Computed values

Crystal, System, Method, Remark, Nuclear quadrupole coupling constant C_Q of ⁷¹Ga [MHz], η_Q
a-InGaZnO4, "Ga atom (bonded to 4 O; 2.96 Å from the defect) at an O vacancy (charge 0; the missing O was bonded to 1 In, 1 Ga and 1 Zn; nearest metals Zn at 1.6 Å, Ga at 1.9 Å, In at 1.9 Å, Ga at 2.6 Å and Ga at 3.0 Å)", DFT (r2SCAN), such values missed their lab check; a learned potential made the glass, -10.6, 0.65